DFT results

Crystal & Symmetry & Case & expt. & Functional & Remark & E_f [eV atom⁻¹] \\
\hline
B2S3 & P3_121 & - & B2S3 (phase not stated): formation enthalpy -56.6 kcal/mol (298 K) & r2SCAN+rVV10 & - & -0.44 \\
CoRu2Pd & P4/mmm & - & - & r²SCAN & doubtful: it includes the strain energy of another functional's geometry & 0.25 \\
Ba2ZrTaO6 & Fm-3m & - & - & r²SCAN & - & -3.38 \\
C4H14F2CoN2O6 & P2_1/c & - & - & HSE & - & -0.90 \\
Hf3Nb4N7 & C2/m & - & - & r2SCAN+SOC & - & -1.52 \\
AgAu2PSe4 & I-42m & - & - & r²SCAN & - & -0.01 \\
P2Te3 & C2/m & - & - & HSE06+D3(BJ) & doubtful: it includes the strain energy of another functional's geometry & 0.21 \\
Zr3NbGa2C2 & P-3m1 & P-3m1 atomic arrangement with 0% mixed pairs & - & r²SCAN & - & -0.80 \\
Li2MgCl4 & Cmmm & - & - & RPA@r2SCAN & - & -2.14 \\
Zr2CoPtCu2In2 & P-4m2 & - & - & DFT-LDA & doubtful: it includes the strain energy of another functional's geometry & -0.42 \\
ordered FeCoSi0.25Ge0.75 & Cc & - & - & GGA-PBEsol & - & -0.24 \\
FeNb2S6 & Cm & Cm atomic arrangement with 56% mixed pairs & - & r2SCAN+D3(BJ) & - & -1.00 \\
ordered Si0.75Ge0.25C & Cm & Cm atomic arrangement with 42% mixed pairs & - & r2SCAN+SOC & doubtful: it includes the strain energy of another functional's geometry & -0.18 \\
Nb2TaVPb4Sb4 & I4mm & - & - & PET-OMat-S (machine-learned potential) & - & 0.27 \\
hexagonal Ga2S3 & - & - & Ga2S3 (Cc): formation enthalpy -122.8 kcal/mol, or -1.065 eV/atom (298 K) & GGA-PBEsol & - & -0.68 \\
PuPt & Cmcm & - & - & MACE-MPA-0 (machine-learned potential) & - & -0.89 \\
Au3VTe4 & P-42m & - & - & r²SCAN & - & -0.10 \\
ordered Ga0.5Al0.5Sb & P-4m2 & P-4m2 atomic arrangement with 22% mixed pairs & - & GGA-PBEsol & - & -0.11 \\
PdSBr & C2/m & - & - & DFT-LDA & doubtful: it includes the strain energy of another functional's geometry & -0.49 \\
Y2Ni4In3 & P-3m1 & - & - & PET-OMat-S (machine-learned potential) & - & -0.33 \\
KAlHfTiO6 & F-43m & - & - & MACE-MPA-0 (machine-learned potential) & - & -2.40 \\
Ga5N2PAs2 & R3m & - & - & SOGGA & doubtful: it includes the strain energy of another functional's geometry & -0.14 \\
Au6In2Ag & C2/m & - & - & GGA-PBEsol & - & -0.11 \\
WP & P6_3/mmc & - & - & HSE & doubtful: it includes the strain energy of another functional's geometry & 0.35 \\
ordered TaSe0.75S1.25 & Cm & Cm atomic arrangement with 58% mixed pairs & - & rVV10 & - & -0.97 \\
CdSnCu2O4 & Pmm2 & - & - & GGA-PBEsol & doubtful & -0.74 \\
Sc5Hf3C8 & R-3m & - & - & GGA-PBEsol & - & -0.54 \\
CrMoP2 & P-6m2 & P-6m2 atomic arrangement with 6% mixed pairs & - & HSE & doubtful: it includes the strain energy of another functional's geometry & -0.37 \\
PbSn2ZnS4 & P2/m & - & - & r²SCAN & - & -0.45 \\
HfIrSn & F-43m & - & - & RPA@r2SCAN & - & -0.73 \\
Sc2S2Se & R-3m & - & - & SCAN & doubtful: it includes the strain energy of another functional's geometry & -2.05 \\
KNa2Ag3O6 & C2/m & - & - & GGA-PBEsol & - & -0.71 \\